compound & space group & case & functional & remark & formation energy from the elements [eV/atom] \\
\hline
B19 TiAu & Pmma & - & AM05 & doubtful: it includes the strain energy of another functional's geometry & -0.39 \\
VMoNi4 & Pmmm & 1 + 1 superlattice & r²SCAN+rVV10 & - & -0.13 \\